| compound | space group | system | theory | calculated widest gap near the Fermi level [eV] | calculated gap between filled and empty levels [eV] |
|---|---|---|---|---|---|
| ordered In0.2Ga0.4Al0.4N | No. 8 | neutral In antisite on the Al site (site 2 of 2), periodic cell with 30 atoms | HSE06@PBE | 2.153 | 2.153 |